First-principles data

When InP (F-43m) (in uniaxial strain normal to (111), lateral lattice held) is calculated with RPBE (remark: not checked against measurements), the ideal strength in uniaxial strain (first peak of the true stress) is 9.02 GPa and the engineering tensile strain at the peak stress is 14.2 %.